Relaxed structures from a DFT study of SiH2I2 adsorbed on fluorinated bixbyite Y2O3(111), with 3.1 bridging F per nm²

They can include metastable forms and reference structures, such as a clean host or a free molecule. Learned potentials proposed many of the starting structures, and made any amorphous part.

A slab (F12H2I2O66SiY48), relaxed in r2SCAN+rVV10 with the first 43 atoms held:
131
Lattice="14.9658 0 0 -7.4829 12.9608 0 0 0 30" pbc="T T F"
F 4.047 0.017 5.001
F 12.923 3.493 5
F 5.474 9.456 5.006
F 0.049 6.609 5.212
F -1.782 9.61 5.212
F 1.732 9.696 5.212
O 3.622 6.319 5.573
O -3.82 6.661 5.574
O 0.197 12.935 5.573
O 10.936 0.109 5.799
O 9.258 3.16 5.781
O 2.113 3.43 5.799
O 5.593 3.358 5.781
O 7.597 6.435 5.781
O 9.4 9.412 5.8
Y -1.974 5.538 6.064
Y 3.67 8.479 6.064
Y -1.698 11.896 6.064
Y 3.773 2.04 6.223
Y 7.346 2.067 6.154
Y 11.31 2.242 6.223
Y 9.499 5.325 6.154
Y 5.602 5.561 6.154
Y 7.366 8.671 6.223
Y 0 8.637 6.348
Y 1.764 5.469 6.401
Y -3.626 8.694 6.401
Y 1.86 11.75 6.401
Y 0.272 2.369 6.498
Y -5.563 11.536 6.499
Y 5.291 12.004 6.497
O 1.866 0.789 6.745
O 13.347 1.215 6.743
O 7.237 10.947 6.746
O 5.519 0.789 7.097
O 11.52 4.381 7.097
O -0.263 4.499 7.071
O 5.409 7.783 7.095
O 3.713 10.479 7.072
O -3.451 10.934 7.072
O -1.658 7.551 7.281
O 1.77 7.746 7.28
O -0.112 10.617 7.281
O 7.586 2.322 8.295
O 5.708 5.236 8.302
O 9.177 5.449 8.314
O 11.036 1.953 8.458
O 3.656 2.43 8.46
O 7.764 8.586 8.471
O 2.051 5.144 8.61
O -4.044 8.616 8.636
O 1.998 12.149 8.61
O 0.245 2.136 8.707
O -5.754 11.669 8.729
O 5.509 12.098 8.719
Y 2.122 0.94 9.09
Y 13.096 1.366 9.092
Y 7.25 10.652 9.104
Y 5.638 1.337 9.183
Y 10.987 4.223 9.191
Y 5.822 7.401 9.185
Y 0.013 4.316 9.289
Y 7.489 4.319 9.336
Y -3.734 10.791 9.3
Y 3.72 10.808 9.273
Y 9.147 1.225 9.454
Y 3.977 4.429 9.477
Y 1.889 7.275 9.509
Y 9.326 7.335 9.527
Y -2.087 7.685 9.519
Y 0.225 10.937 9.512
O -0.208 6.468 9.868
O 1.977 9.514 9.871
O -1.754 9.911 9.889
O 4.036 0.009 9.975
O 12.929 3.487 9.986
O 5.483 9.474 9.964
O 7.214 0.058 10.166
O 11.279 6.244 10.216
O 3.944 6.679 10.165
O 5.795 3.223 10.369
O 9.277 3.398 10.366
O 7.4 6.333 10.382
O 13.198 0.864 11.316
O 1.636 1.111 11.296
O 7.615 10.871 11.439
O 9.566 0.847 11.543
O 0.267 4.092 11.489
O -4.05 10.665 11.53
O 3.772 11.143 11.493
O 3.439 4.274 11.574
O 9.316 7.894 11.71
O 1.651 7.45 11.827
O -1.762 7.779 11.786
O 0.213 10.636 11.828
Y -0.176 6.215 12.127
Y 2.165 9.62 12.1
Y 5.55 9.936 12.118
Y -1.949 9.997 12.142
Y -1.749 3.15 12.19
Y -3.831 12.929 12.188
Y -7.467 12.957 12.256
Y 3.655 6.409 12.438
Y -3.688 6.592 12.423
Y 0.114 12.893 12.398
Y 9.374 3.029 12.515
Y 1.951 3.083 12.547
Y 5.471 3.3 12.522
Y 7.684 6.457 12.521
Y 11.315 0.157 12.558
O 4.038 8.575 12.666
Y -5.64 9.805 12.703
O -2.067 5.192 12.814
O 5.76 5.451 12.801
O -1.917 12.153 12.784
O 7.371 2.172 12.875
O 9.433 5.236 12.857
O 3.806 1.974 13.039
O 11.371 2.3 13.052
F -5.647 12.134 13.317
F -0.059 2.01 13.385
F -3.623 8.729 13.369
F 5.73 11.904 13.383
F 1.775 5.211 13.495
O 6.918 8.487 13.475
F 2.031 12.01 13.541
Si 6.565 8.309 15.066
I 4.364 7.028 15.616
H 7.447 7.298 15.678
H 6.189 9.557 15.74
I -5.654 9.832 15.756

A slab (F12H2I2O66SiY48), relaxed in r2SCAN+rVV10 with the first 43 atoms held:
131
Lattice="14.9658 0 0 -7.4829 12.9608 0 0 0 30" pbc="T T F"
F 4.047 0.017 5.001
F 12.923 3.493 5
F 5.474 9.456 5.006
F 0.049 6.609 5.212
F -1.782 9.61 5.212
F 1.732 9.696 5.212
O 3.622 6.319 5.573
O -3.82 6.661 5.574
O 0.197 12.935 5.573
O 10.936 0.109 5.799
O 9.258 3.16 5.781
O 2.113 3.43 5.799
O 5.593 3.358 5.781
O 7.597 6.435 5.781
O 9.4 9.412 5.8
Y -1.974 5.538 6.064
Y 3.67 8.479 6.064
Y -1.698 11.896 6.064
Y 3.773 2.04 6.223
Y 7.346 2.067 6.154
Y 11.31 2.242 6.223
Y 9.499 5.325 6.154
Y 5.602 5.561 6.154
Y 7.366 8.671 6.223
Y 0 8.637 6.348
Y 1.764 5.469 6.401
Y -3.626 8.694 6.401
Y 1.86 11.75 6.401
Y 0.272 2.369 6.498
Y -5.563 11.536 6.499
Y 5.291 12.004 6.497
O 1.866 0.789 6.745
O 13.347 1.215 6.743
O 7.237 10.947 6.746
O 5.519 0.789 7.097
O 11.52 4.381 7.097
O -0.263 4.499 7.071
O 5.409 7.783 7.095
O 3.713 10.479 7.072
O -3.451 10.934 7.072
O -1.658 7.551 7.281
O 1.77 7.746 7.28
O -0.112 10.617 7.281
O 7.578 2.317 8.3
O 5.712 5.238 8.302
O 9.174 5.43 8.315
O 11.038 1.943 8.457
O 3.652 2.43 8.458
O 7.766 8.582 8.468
O 2.041 5.151 8.609
O -4.047 8.625 8.629
O 2.004 12.142 8.607
O 0.248 2.138 8.714
O -5.755 11.672 8.728
O 5.513 12.095 8.72
Y 2.124 0.942 9.093
Y 13.095 1.365 9.093
Y 7.25 10.649 9.093
Y 5.642 1.351 9.195
Y 10.976 4.21 9.201
Y 5.837 7.387 9.185
Y 0.009 4.319 9.293
Y -3.73 10.8 9.288
Y 3.721 10.808 9.267
Y 7.49 4.308 9.365
Y 9.143 1.222 9.466
Y 3.978 4.427 9.469
Y 1.873 7.291 9.496
Y 9.33 7.315 9.515
Y -2.089 7.695 9.502
Y 0.23 10.926 9.499
O -0.216 6.476 9.875
O 1.991 9.522 9.88
O -1.757 9.917 9.881
O 4.036 0.018 9.988
O 12.93 3.48 9.994
O 5.484 9.461 9.973
O 7.207 0.028 10.141
O 3.922 6.708 10.14
O 11.314 6.251 10.168
O 5.77 3.248 10.377
O 9.274 3.351 10.363
O 7.414 6.332 10.39
O 13.206 0.857 11.323
O 1.651 1.097 11.321
O 7.619 10.886 11.418
O 9.576 0.797 11.549
O 0.267 4.106 11.502
O -4.06 10.669 11.511
O 3.8 11.123 11.494
O 3.406 4.28 11.551
O 9.347 7.9 11.675
O 1.639 7.49 11.824
O -1.785 7.801 11.801
O 0.201 10.604 11.818
Y -0.181 6.233 12.122
Y 2.168 9.651 12.123
Y 5.546 9.925 12.106
Y -1.953 10.002 12.127
Y -1.764 3.16 12.198
Y -3.825 12.944 12.195
Y 0.019 0.001 12.255
Y 3.64 6.427 12.358
Y -3.68 6.588 12.377
Y 0.1 12.874 12.365
Y 1.957 3.097 12.548
Y 11.32 0.153 12.557
O 7.308 2.082 12.646
Y 9.332 3.029 12.561
Y 5.494 3.349 12.572
O 9.539 5.239 12.565
Y 7.709 6.406 12.553
Y 9.306 9.791 12.618
O 5.665 5.59 12.659
O -2.047 5.205 12.823
O 4.055 8.579 12.83
O -1.935 12.125 12.811
O 3.821 1.994 13.043
O 11.359 2.292 13.048
F -0.06 2.008 13.393
O 7.165 8.616 13.404
F 5.76 11.892 13.389
F -5.65 12.06 13.389
F 1.827 5.242 13.518
F -3.73 8.785 13.472
F 2.057 11.897 13.512
Si 6.745 8.747 14.971
I 7.601 4.374 15.168
H 5.734 9.809 15.175
H 6.383 7.467 15.608
I 8.827 9.576 16.053

A slab (F12H2I2O66SiY48), relaxed in r2SCAN+rVV10 with the first 43 atoms held:
131
Lattice="14.9658 0 0 -7.4829 12.9608 0 0 0 30" pbc="T T F"
F 4.047 0.017 5.001
F 12.923 3.493 5
F 5.474 9.456 5.006
F 0.049 6.609 5.212
F -1.782 9.61 5.212
F 1.732 9.696 5.212
O 3.622 6.319 5.573
O -3.82 6.661 5.574
O 0.197 12.935 5.573
O 10.936 0.109 5.799
O 9.258 3.16 5.781
O 2.113 3.43 5.799
O 5.593 3.358 5.781
O 7.597 6.435 5.781
O 9.4 9.412 5.8
Y -1.974 5.538 6.064
Y 3.67 8.479 6.064
Y -1.698 11.896 6.064
Y 3.773 2.04 6.223
Y 7.346 2.067 6.154
Y 11.31 2.242 6.223
Y 9.499 5.325 6.154
Y 5.602 5.561 6.154
Y 7.366 8.671 6.223
Y 0 8.637 6.348
Y 1.764 5.469 6.401
Y -3.626 8.694 6.401
Y 1.86 11.75 6.401
Y 0.272 2.369 6.498
Y -5.563 11.536 6.499
Y 5.291 12.004 6.497
O 1.866 0.789 6.745
O 13.347 1.215 6.743
O 7.237 10.947 6.746
O 5.519 0.789 7.097
O 11.52 4.381 7.097
O -0.263 4.499 7.071
O 5.409 7.783 7.095
O 3.713 10.479 7.072
O -3.451 10.934 7.072
O -1.658 7.551 7.281
O 1.77 7.746 7.28
O -0.112 10.617 7.281
O 7.58 2.317 8.293
O 5.702 5.23 8.294
O 9.158 5.393 8.292
O 11.048 1.945 8.458
O 3.649 2.419 8.457
O 7.749 8.585 8.459
O 2.046 5.159 8.622
O -4.05 8.62 8.612
O 2.009 12.148 8.614
O 0.255 2.156 8.725
O -5.756 11.662 8.725
O 5.486 12.093 8.726
Y 2.115 0.927 9.095
Y 13.104 1.367 9.099
Y 7.231 10.661 9.075
Y 5.632 1.33 9.187
Y 10.994 4.207 9.186
Y 5.835 7.398 9.183
Y 7.488 4.307 9.344
Y 0.009 4.352 9.329
Y -3.729 10.776 9.319
Y 3.703 10.79 9.311
Y 9.15 1.23 9.446
Y 3.98 4.411 9.431
Y 9.332 7.295 9.444
Y 1.887 7.288 9.522
Y -2.124 7.695 9.51
Y 0.221 10.96 9.488
O -0.218 6.529 9.912
O 1.949 9.511 9.903
O -1.737 9.922 9.886
O 4.023 0 9.993
O 12.95 3.483 10.001
O 5.466 9.452 10.003
O 7.215 0.089 10.155
O 11.285 6.201 10.15
O 3.966 6.674 10.204
O 5.788 3.219 10.373
O 9.28 3.392 10.369
O 7.379 6.313 10.367
O 13.186 0.861 11.326
O 1.641 1.087 11.323
O 7.56 10.994 11.329
O 9.577 0.845 11.531
O 3.434 4.224 11.52
O 9.427 7.838 11.526
O 0.284 4.189 11.562
O -4.019 10.617 11.556
O 3.737 11.03 11.582
O 0.233 10.725 11.746
O 1.749 7.424 11.821
O -1.945 7.823 11.764
Y 5.692 9.936 12.137
Y -1.747 3.194 12.207
Y -0.278 6.367 12.189
Y 2.03 9.649 12.178
Y -1.873 10.02 12.174
Y -3.857 12.871 12.2
Y 0.001 0.017 12.266
Y 3.609 6.237 12.383
Y -3.783 6.6 12.399
Y 0.116 12.934 12.39
Y 11.306 0.147 12.548
Y 9.381 3.065 12.521
Y 5.471 3.283 12.525
Y 7.618 6.55 12.509
Y 1.95 3.059 12.554
Y 9.192 9.684 12.557
O -2.101 5.224 12.789
O -1.913 12.181 12.78
O 7.377 2.2 12.878
O 9.368 5.262 12.868
O 5.675 5.475 12.878
O 7.233 8.664 12.949
O 3.813 1.948 13.035
O 11.373 2.299 13.056
O 4.062 8.591 13.273
F -0.052 2.032 13.4
F 5.754 11.894 13.397
F -5.71 11.974 13.384
F 2.002 12.049 13.548
F 2.085 5.066 13.638
F -4.121 8.575 13.644
I -0.029 8.653 14.566
Si 3.946 8.346 14.885
H 3.375 6.983 15.075
H 3.122 9.394 15.52
I 6.057 8.34 16.139

A slab (F12H2I2O66SiY48), relaxed in r2SCAN+rVV10 with the first 43 atoms held:
131
Lattice="14.9658 0 0 -7.4829 12.9608 0 0 0 30" pbc="T T F"
F 4.047 0.017 5.001
F 12.923 3.493 5
F 5.474 9.456 5.006
F 0.049 6.609 5.212
F -1.782 9.61 5.212
F 1.732 9.696 5.212
O 3.622 6.319 5.573
O -3.82 6.661 5.574
O 0.197 12.935 5.573
O 10.936 0.109 5.799
O 9.258 3.16 5.781
O 2.113 3.43 5.799
O 5.593 3.358 5.781
O 7.597 6.435 5.781
O 9.4 9.412 5.8
Y -1.974 5.538 6.064
Y 3.67 8.479 6.064
Y -1.698 11.896 6.064
Y 3.773 2.04 6.223
Y 7.346 2.067 6.154
Y 11.31 2.242 6.223
Y 9.499 5.325 6.154
Y 5.602 5.561 6.154
Y 7.366 8.671 6.223
Y 0 8.637 6.348
Y 1.764 5.469 6.401
Y -3.626 8.694 6.401
Y 1.86 11.75 6.401
Y 0.272 2.369 6.498
Y -5.563 11.536 6.499
Y 5.291 12.004 6.497
O 1.866 0.789 6.745
O 13.347 1.215 6.743
O 7.237 10.947 6.746
O 5.519 0.789 7.097
O 11.52 4.381 7.097
O -0.263 4.499 7.071
O 5.409 7.783 7.095
O 3.713 10.479 7.072
O -3.451 10.934 7.072
O -1.658 7.551 7.281
O 1.77 7.746 7.28
O -0.112 10.617 7.281
O 7.593 2.302 8.318
O 5.701 5.224 8.305
O 9.164 5.39 8.306
O 11.023 1.937 8.477
O 3.661 2.431 8.467
O 7.763 8.579 8.458
O 2.044 5.155 8.612
O -4.044 8.61 8.612
O 1.995 12.152 8.625
O 0.25 2.144 8.711
O -5.752 11.673 8.714
O 5.504 12.101 8.709
Y 2.117 0.934 9.096
Y 13.098 1.36 9.089
Y 7.236 10.657 9.092
Y 5.637 1.33 9.2
Y 10.975 4.19 9.193
Y 5.83 7.41 9.188
Y 0.003 4.329 9.284
Y -3.743 10.792 9.294
Y 3.737 10.797 9.285
Y 7.489 4.313 9.364
Y 9.133 1.212 9.516
Y 3.966 4.436 9.455
Y 1.87 7.299 9.509
Y 9.333 7.301 9.464
Y -2.112 7.682 9.506
Y 0.223 10.917 9.498
O -0.226 6.489 9.877
O 1.981 9.524 9.879
O -1.764 9.902 9.88
O 4.025 0.016 9.989
O 12.94 3.482 9.971
O 5.488 9.458 9.986
O 7.213 0.032 10.189
O 11.305 6.199 10.167
O 3.924 6.7 10.164
O 5.805 3.222 10.413
O 9.263 3.378 10.43
O 7.39 6.333 10.376
O 13.186 0.867 11.318
O 1.631 1.104 11.319
O 7.61 10.987 11.324
O 0.275 4.133 11.49
O -4.065 10.666 11.497
O 3.799 11.161 11.473
O 3.422 4.295 11.56
O 9.46 7.854 11.559
O 9.487 0.854 11.665
O 1.626 7.483 11.83
O -1.841 7.797 11.817
O 0.178 10.578 11.828
Y -0.213 6.254 12.12
Y 2.2 9.67 12.13
Y -2.013 9.991 12.128
Y -1.737 3.17 12.169
Y 5.636 9.869 12.188
Y -3.866 12.907 12.205
Y 0 -0.001 12.255
Y 3.616 6.468 12.394
Y -3.739 6.589 12.389
Y 0.133 12.717 12.422
Y 11.325 0.139 12.547
Y 1.923 3.092 12.549
Y 5.327 3.438 12.522
Y 7.637 6.591 12.525
Y 9.181 9.731 12.55
Y 9.42 3.076 12.612
O -2.076 5.199 12.798
O 9.4 5.276 12.847
O 5.668 5.575 12.846
O 4.018 8.586 12.804
O -1.941 12.136 12.763
O 3.777 1.992 13.001
O 11.385 2.325 12.988
O 7.29 8.692 13.047
O 7.221 2.112 13.056
F -0.059 2.039 13.386
F 5.744 11.905 13.397
F -5.701 11.996 13.387
F 1.843 5.234 13.522
F -3.862 8.752 13.507
F 2.09 11.757 13.468
H 7.619 0.478 14.662
Si 6.944 1.853 14.712
H 6.105 3.127 14.829
I 8.966 2.861 15.904
I 5.2 0.727 16.243

A slab (F12H2I2O66SiY48), relaxed in r2SCAN+rVV10 with the first 43 atoms held:
131
Lattice="14.9658 0 0 -7.4829 12.9608 0 0 0 30" pbc="T T F"
F 4.047 0.017 5.001
F 12.923 3.493 5
F 5.474 9.456 5.006
F 0.049 6.609 5.212
F -1.782 9.61 5.212
F 1.732 9.696 5.212
O 3.622 6.319 5.573
O -3.82 6.661 5.574
O 0.197 12.935 5.573
O 10.936 0.109 5.799
O 9.258 3.16 5.781
O 2.113 3.43 5.799
O 5.593 3.358 5.781
O 7.597 6.435 5.781
O 9.4 9.412 5.8
Y -1.974 5.538 6.064
Y 3.67 8.479 6.064
Y -1.698 11.896 6.064
Y 3.773 2.04 6.223
Y 7.346 2.067 6.154
Y 11.31 2.242 6.223
Y 9.499 5.325 6.154
Y 5.602 5.561 6.154
Y 7.366 8.671 6.223
Y 0 8.637 6.348
Y 1.764 5.469 6.401
Y -3.626 8.694 6.401
Y 1.86 11.75 6.401
Y 0.272 2.369 6.498
Y -5.563 11.536 6.499
Y 5.291 12.004 6.497
O 1.866 0.789 6.745
O 13.347 1.215 6.743
O 7.237 10.947 6.746
O 5.519 0.789 7.097
O 11.52 4.381 7.097
O -0.263 4.499 7.071
O 5.409 7.783 7.095
O 3.713 10.479 7.072
O -3.451 10.934 7.072
O -1.658 7.551 7.281
O 1.77 7.746 7.28
O -0.112 10.617 7.281
O 7.582 2.32 8.295
O 5.713 5.231 8.292
O 9.165 5.402 8.293
O 11.044 1.946 8.456
O 3.654 2.414 8.46
O 7.754 8.592 8.457
O 2.04 5.14 8.611
O -4.045 8.623 8.614
O 1.989 12.15 8.622
O 0.259 2.14 8.724
O -5.736 11.661 8.727
O 5.484 12.099 8.725
Y 2.115 0.928 9.075
Y 13.103 1.363 9.093
Y 7.226 10.66 9.1
Y 5.639 1.351 9.184
Y 10.996 4.209 9.186
Y 5.822 7.413 9.185
Y 0.012 4.339 9.318
Y 7.489 4.327 9.345
Y -3.716 10.77 9.312
Y 3.706 10.788 9.329
Y 9.153 1.237 9.43
Y 3.979 4.43 9.445
Y 9.323 7.305 9.446
Y 1.877 7.27 9.51
Y -2.122 7.668 9.488
Y 0.225 10.948 9.522
O -0.244 6.491 9.886
O 1.934 9.504 9.913
O -1.732 9.89 9.904
O 4.044 0.003 10.004
O 12.951 3.479 9.992
O 5.471 9.469 10.001
O 3.95 6.668 10.15
O 7.2 0.093 10.204
O 11.278 6.201 10.154
O 5.806 3.23 10.368
O 9.282 3.399 10.373
O 7.385 6.337 10.369
O 13.201 0.873 11.323
O 1.661 1.047 11.329
O 7.624 10.985 11.327
O 9.588 0.858 11.519
O 3.461 4.241 11.527
O 9.442 7.868 11.53
O 0.294 4.167 11.555
O -3.94 10.678 11.583
O 3.71 11.108 11.562
O -1.924 7.796 11.746
O 1.677 7.361 11.765
O 0.175 10.76 11.822
Y -3.971 12.918 12.138
Y -1.738 3.181 12.199
Y -0.26 6.324 12.175
Y 2.104 9.534 12.19
Y 5.587 9.847 12.208
Y -1.892 9.89 12.178
Y 7.464 12.949 12.266
Y 7.758 0.004 12.382
Y 3.656 6.38 12.399
Y -3.78 6.59 12.39
Y 9.385 3.093 12.525
Y 5.481 3.317 12.512
Y 7.618 6.587 12.521
Y 9.181 9.713 12.549
Y 11.34 0.155 12.553
Y 1.979 3.114 12.556
O -2.112 5.21 12.779
O 4.005 8.525 12.79
O 7.385 2.172 12.877
O 9.369 5.285 12.878
O 5.722 5.478 12.869
O 3.841 1.928 12.95
O 11.369 2.324 13.035
O 7.285 8.695 13.056
O -1.992 12.183 13.275
F -0.035 2.025 13.384
F 5.746 11.896 13.399
F -5.698 11.993 13.397
F -3.957 8.665 13.548
F 2.111 5.102 13.642
F 2.051 12.228 13.636
I -0.004 8.609 14.569
Si -1.71 12.21 14.885
H -0.238 12.368 15.06
H -2.226 10.99 15.536
I 4.778 1.117 16.129

A slab (F12H2I2O66SiY48), relaxed in r2SCAN+rVV10 with the first 43 atoms held:
131
Lattice="14.9658 0 0 -7.4829 12.9608 0 0 0 30" pbc="T T F"
F 4.047 0.017 5.001
F 12.923 3.493 5
F 5.474 9.456 5.006
F 0.049 6.609 5.212
F -1.782 9.61 5.212
F 1.732 9.696 5.212
O 3.622 6.319 5.573
O -3.82 6.661 5.574
O 0.197 12.935 5.573
O 10.936 0.109 5.799
O 9.258 3.16 5.781
O 2.113 3.43 5.799
O 5.593 3.358 5.781
O 7.597 6.435 5.781
O 9.4 9.412 5.8
Y -1.974 5.538 6.064
Y 3.67 8.479 6.064
Y -1.698 11.896 6.064
Y 3.773 2.04 6.223
Y 7.346 2.067 6.154
Y 11.31 2.242 6.223
Y 9.499 5.325 6.154
Y 5.602 5.561 6.154
Y 7.366 8.671 6.223
Y 0 8.637 6.348
Y 1.764 5.469 6.401
Y -3.626 8.694 6.401
Y 1.86 11.75 6.401
Y 0.272 2.369 6.498
Y -5.563 11.536 6.499
Y 5.291 12.004 6.497
O 1.866 0.789 6.745
O 13.347 1.215 6.743
O 7.237 10.947 6.746
O 5.519 0.789 7.097
O 11.52 4.381 7.097
O -0.263 4.499 7.071
O 5.409 7.783 7.095
O 3.713 10.479 7.072
O -3.451 10.934 7.072
O -1.658 7.551 7.281
O 1.77 7.746 7.28
O -0.112 10.617 7.281
O 7.582 2.32 8.295
O 5.714 5.231 8.292
O 9.166 5.402 8.293
O 11.044 1.946 8.457
O 3.654 2.415 8.46
O 7.754 8.591 8.458
O 2.04 5.14 8.611
O -4.045 8.623 8.614
O 1.988 12.15 8.623
O 0.259 2.14 8.724
O -5.736 11.661 8.727
O 5.484 12.099 8.725
Y 2.115 0.928 9.075
Y 13.102 1.362 9.093
Y 7.226 10.66 9.1
Y 5.639 1.35 9.183
Y 10.995 4.208 9.186
Y 5.822 7.413 9.185
Y 0.012 4.339 9.317
Y 7.489 4.327 9.344
Y -3.715 10.77 9.312
Y 3.706 10.788 9.329
Y 9.153 1.237 9.432
Y 3.979 4.43 9.444
Y 9.323 7.305 9.446
Y 1.877 7.271 9.509
Y -2.121 7.667 9.488
Y 0.224 10.948 9.523
O -0.243 6.491 9.885
O 1.934 9.505 9.913
O -1.732 9.889 9.904
O 4.044 0.004 10.003
O 12.951 3.479 9.992
O 5.471 9.468 10.001
O 3.951 6.669 10.149
O 7.199 0.094 10.205
O 11.278 6.2 10.155
O 5.806 3.231 10.367
O 9.281 3.399 10.373
O 7.386 6.337 10.369
O 13.2 0.873 11.323
O 1.662 1.047 11.33
O 7.624 10.984 11.327
O 9.585 0.858 11.521
O 3.461 4.242 11.526
O 9.443 7.867 11.531
O 0.294 4.165 11.554
O -3.942 10.678 11.581
O 3.71 11.109 11.562
O -1.922 7.794 11.746
O 1.678 7.361 11.762
O 0.174 10.76 11.822
Y -3.971 12.918 12.138
Y -1.738 3.18 12.198
Y -0.258 6.322 12.175
Y 2.103 9.534 12.191
Y 5.587 9.847 12.207
Y -1.893 9.888 12.178
Y 7.464 12.949 12.266
Y 7.753 0.004 12.384
Y 3.655 6.381 12.398
Y -3.778 6.589 12.39
Y 9.385 3.092 12.525
Y 5.481 3.318 12.509
Y 7.619 6.587 12.52
Y 9.181 9.714 12.548
Y 11.337 0.154 12.554
Y 1.979 3.114 12.555
O -2.111 5.209 12.78
O 4.005 8.526 12.791
O 7.384 2.174 12.88
O 9.37 5.286 12.879
O 5.722 5.479 12.868
O 3.843 1.929 12.95
O 11.369 2.324 13.035
O 7.286 8.695 13.056
O -1.994 12.174 13.27
F -0.035 2.024 13.384
F 5.746 11.896 13.399
F -5.699 11.992 13.396
F -3.95 8.669 13.545
F 2.107 5.103 13.639
F 2.047 12.225 13.636
I 0.008 8.599 14.568
Si -1.734 12.18 14.883
H -0.274 12.398 15.083
H -2.203 10.921 15.495
I 4.64 1.007 16.146
